DFT results

a-InGaZnO4, In atom (neighbours O at 2.04, 2.12, 2.12, 2.14 and 2.29 Å; nearest metal Zn at 2.97 Å; 4.86 Å from the defect) at an O vacancy (charge +1; the missing O was bonded to 3 In and 1 Ga; nearest metals In at 2.1 Å, In at 2.3 Å, Ga at 2.3 Å, In at 2.5 Å and Ga at 3.4 Å)
functional: LAK on r2SCAN geometries
remark: not checked against measurements; a learned potential made the glass; it may ionize in a larger cell; the isotropic part lacks core polarization; this form is never the stable one in HSE06
isotropic ¹¹⁵In hyperfine coupling: 186 MHz
principal ¹¹⁵In hyperfine value (smallest in size): 185 MHz
principal ¹¹⁵In hyperfine value (middle in size): 185 MHz
principal ¹¹⁵In hyperfine value (largest in size): 190 MHz